Calculated properties

When a sheet of CaSn2S5 [Pmmn] (1 layer) is calculated with N12 (remark: doubtful), the directionally averaged hole effective mass (harmonic mean) is 0.731 m₀.
When InAlTe3 [Cc] is calculated with DFT (r2SCAN) (remark: doubtful), the directionally averaged hole effective mass (harmonic mean) is 0.454 m₀.
We ran EV93 on Ca4Bi2O [I4/mmm] and found that its directionally averaged hole effective mass (harmonic mean) is 0.204 m₀.
When AgBiF4 [I41md] is calculated with DFT-PBEsol (remark: doubtful), the directionally averaged hole effective mass (harmonic mean) is 3.054 m₀.
When ScSbS₃ [P2₁/m, no. 11] is calculated with rev-vdW-DF2, the directionally averaged hole effective mass (harmonic mean) is 0.573 m₀.
We ran r2SCAN+rVV10 on Sn2NiF6 [P-3] and found that its directionally averaged hole effective mass (harmonic mean) is 2.985 m₀ and its maximum local spin moment is 1.748 μB.
We ran DFT (r2SCAN) on KCN₆O₂ [P1̄, no. 2] (remark: doubtful) and found that its directionally averaged hole effective mass (harmonic mean) is 2.823 m₀.
When CsPb₂Cl₅ [Immm, no. 71] is calculated with r2SCAN+rVV10, the directionally averaged hole effective mass (harmonic mean) is 1.688 m₀.
When Zn₆Sb₃AsO₁₂ [Pc, no. 7] is calculated with hybrid DFT (HSE06) (remark: doubtful), the directionally averaged hole effective mass (harmonic mean) is 5.076 m₀.
When K₄Au₄SeS₇ [Imm2, no. 44] is calculated with DFT-PBEsol, the directionally averaged hole effective mass (harmonic mean) is 2.054 m₀ and the mixing energy relative to KAuSe₂ and KAuS₂ in the P4/mbm structure is 2.048 meV atom⁻¹.
We ran r2SCAN+D3(BJ) on a two-dimensional crystal of LiScI₄ [C2/m, no. 12] (2L) (remark: doubtful) and found that its directionally averaged hole effective mass (harmonic mean) is 0.706 m₀.
When Mg₂MnI₆ [P3̄1m, no. 162] is calculated with DFT-PBEsol (remark: doubtful), the directionally averaged hole effective mass (harmonic mean) is 0.874 m₀.
We ran DFT (r2SCAN) on SrPb₄Se₂S₃ [Immm, no. 71] and found that its directionally averaged hole effective mass (harmonic mean) is 0.203 m₀ and its mixing energy relative to SrPb₄Se₅ and SrPb₄S₅ in the Immm structure is 15.28 meV atom⁻¹.
We ran DFT-PBEsol on BeZn2STe2 [P63mc] and found that its directionally averaged hole effective mass (harmonic mean) is 0.277 m₀, its VRH shear modulus G is 29.84 GPa, its E_VRH is 76.76 GPa, its elastic constant C11 is 99.84 GPa and its elastic constant C12 is 38.81 GPa.
When WMo₂Se₄Te₂ [Cm, no. 8] is calculated with DFT (r2SCAN), the directionally averaged hole effective mass (harmonic mean) is 0.994 m₀.
We ran TASK on SiGeSb2Se6 [R3] and found that its directionally averaged hole effective mass (harmonic mean) is 0.639 m₀.